Computed values

| Formula | Space group | System | Theory | Magnetization M [μB per atom] |
|---|---|---|---|---|
| MnPd₄Ni₄ | No. 139 | - | DFT-HSE06 | 0.9 |
| BaCoF6 | R-3m | (11-20) surface, 7.3 Å film | r²SCAN+rVV10 | 0.6 |
| LaCrAs₂ (112̄0) | No. 166 | 8.0-Å-thick slab | DFT-PBEsol | 0.7 |
| HfCrRuAl | F-43m | (110) surface, 11.0 Å film | DFT-HSE06 | 0.7 |
| HfZrVS₆ | No. 146 | sheet, 2 ML | r²SCAN+D3(BJ) | 0.1 |
| FeCo₂Ni₅ | No. 65 | - | DFT-PBEsol | 1.1 |
| Ti₂Co | - | (001) film, ~10 Å slab cut parallel to {100} of the cubic parent structure, with Nb occupying the outermost Ti sites | PBEsol+SOC | 0.4 |
| La₂Ni₂O₅ | No. 15 | - | DFT-HSE06 | 0.2 |